Simulation summary

Q: What does r2SCAN+rVV10 give for Sn5Te6 [C2/m, monoclinic]?
A: The shear modulus G is 17 GPa and the tensile modulus is 45 GPa.

Q: What does r2SCAN+rVV10 give for švenekite (CaH4As2O8)?
A: The shear modulus G is 27 GPa and the tensile modulus is 67 GPa.

Task: estimate the DFT-r2SCAN result for BaLaSn [I4/mmm, tetragonal].
Answer: shear modulus G 19 GPa and tensile modulus 47 GPa

Q: What does DFT-r2SCAN give for Sc5N4 [R-3m, rhombohedral]?
A: The shear modulus G is 89 GPa and the tensile modulus is 223 GPa.

Q: What does DFT-r2SCAN give for MgMn6Ge6 [Cmmm, orthorhombic]?
A: The shear modulus G is 58 GPa and the tensile modulus is 138 GPa.

Q: What does r2SCAN+U give for MnInTeO6 [Pc]?
A: The shear modulus G is 74 GPa and the tensile modulus is 196 GPa.

Q: What does r2SCAN+rVV10 give for Al4Bi3As [P-43m]?
A: The shear modulus G is 29 GPa and the tensile modulus is 74 GPa.

Task: estimate the r2SCAN+rVV10 result for Ca5Sn2As6 [Pbam, orthorhombic].
Answer: shear modulus G 21 GPa and tensile modulus 55 GPa

Q: What does DFT-PBEsol give for Ti5CuGa3 [P63/mcm, hexagonal]?
A: The shear modulus G is 75 GPa and the tensile modulus is 189 GPa.

Task: estimate the DFT-r2SCAN result for CsAg5Te4 [P2/c, monoclinic].
Answer: shear modulus G 10 GPa and tensile modulus 26 GPa

Task: estimate the DFT-r2SCAN result for Tl3AsO4 [P63].
Answer: shear modulus G 9 GPa and tensile modulus 21 GPa

Q: What does r2SCAN+rVV10 give for Ag2HgSiTe2Se2 [C2, monoclinic]?
A: The shear modulus G is 12 GPa and the tensile modulus is 32 GPa.

Task: estimate the DFT-r2SCAN result for Zr2V3Ni [P63/mmc, hexagonal].
Answer: shear modulus G 54 GPa and tensile modulus 142 GPa

Q: What does DFT-r2SCAN give for AuPb3 [Pm-3m, cubic]?
A: The shear modulus G is 8 GPa and the tensile modulus is 23 GPa.

Task: estimate the DFT-r2SCAN result for Sm2AlS [Cmcm].
Answer: shear modulus G 28 GPa and tensile modulus 74 GPa

Q: What does r2SCAN+rVV10 give for Au2SiTe2Se [Imm2]?
A: The shear modulus G is 16 GPa and the tensile modulus is 43 GPa.

Q: What does r2SCAN+rVV10 give for BiNiTe [Pmn21, orthorhombic]?
A: The shear modulus G is 38 GPa and the tensile modulus is 100 GPa.

Task: estimate the r2SCAN+rVV10 result for Na4UO5 [I4/m, tetragonal].
Answer: shear modulus G 44 GPa and tensile modulus 107 GPa

Q: What does r2SCAN+rVV10 give for Sc2GeTe4 [R-3m, rhombohedral]?
A: The shear modulus G is 21 GPa and the tensile modulus is 53 GPa.

Q: What does DFT-r2SCAN give for YCu3Ru4O12 [Im-3]?
A: The shear modulus G is 88 GPa and the tensile modulus is 235 GPa.

Task: estimate the DFT-r2SCAN result for BeAl2Te4 [I-4, tetragonal].
Answer: shear modulus G 25 GPa and tensile modulus 63 GPa

Q: What does DFT-r2SCAN give for Ca3PdSi3 [Cmcm, orthorhombic]?
A: The shear modulus G is 44 GPa and the tensile modulus is 109 GPa.

Q: What does DFT-r2SCAN give for Mo3MnB4 [Pm]?
A: The shear modulus G is 186 GPa and the tensile modulus is 455 GPa.

Task: estimate the DFT-r2SCAN result for Zn2VO4 [Imma].
Answer: shear modulus G 61 GPa and tensile modulus 166 GPa

Q: What does DFT-r2SCAN give for Y2CSe [P63/mmc, hexagonal]?
A: The shear modulus G is 73 GPa and the tensile modulus is 177 GPa.

Task: estimate the DFT-r2SCAN result for PrTc4Si2 [Cmmm, orthorhombic].
Answer: shear modulus G 106 GPa and tensile modulus 263 GPa

Task: estimate the DFT-r2SCAN result for Ca6SiO8 [Fm-3m, cubic].
Answer: shear modulus G 80 GPa and tensile modulus 197 GPa

Q: What does DFT-r2SCAN give for NbPdSi [Pnma, orthorhombic]?
A: The shear modulus G is 90 GPa and the tensile modulus is 235 GPa.

Q: What does DFT-r2SCAN give for V3Fe3C [Fd-3m]?
A: The shear modulus G is 112 GPa and the tensile modulus is 281 GPa.

Q: What does r2SCAN+rVV10 give for ZnHPO4·H2O [P1]?
A: The shear modulus G is 25 GPa and the tensile modulus is 64 GPa.

Task: estimate the DFT-r2SCAN result for Zr3Ga3C [Fd-3m].
Answer: shear modulus G 71 GPa and tensile modulus 181 GPa

Q: What does DFT-r2SCAN give for HfTa3C4 [Pm-3m, cubic]?
A: The shear modulus G is 228 GPa and the tensile modulus is 551 GPa.